DFT results

ordered Cd<sub>0.5</sub>Zn<sub>0.5</sub>Se<sub>0.25</sub>Te<sub>0.75</sub> (R3m, rhombohedral) was studied in DFT-PBEsol (remark: without LO-TO splitting), where its top zone-centre optical mode equals 194 cm^-1.

indium tin antimonide (In<sub>2</sub>SnSb) (R3m, rhombohedral) was studied in DFT-PBEsol, where its bulk modulus K equals 46 GPa.

Experimentally, unstrained InSe (γ, R3m) has a band gap of 1.26 eV (single crystal, 300 K, direct). Within r2SCAN+D3(BJ), gamma-InSe (under uniaxial strain of -0.8% in the [11-20] direction) is found to have a calculated energy gap of 0.9 eV.

Within hybrid DFT (HSE06), ordered Sc<sub>0.25</sub>In<sub>0.5</sub>Ga<sub>0.25</sub>N (Pmm2, orthorhombic) is found to have a lowest optical phonon frequency at Γ (imaginary shown as negative) of -117.7 cm^-1.